DFT results

r²SCAN+D3(BJ)+SOC run on ordered Cs0.2Rb0.8I(100) (space group Immm), film thickness 7.8 Å (remark: doubtful: it includes the strain energy of another functional's geometry) finished: γ_surf = 0.23 J m-2